Crystal	Symmetry	Case	Functional	Remark	Uniaxial stress (tension positive) [GPa]
GaBPSb	P3m1	-1.5% uniaxial strain along [0001]	PBEsol	doubtful	-3.676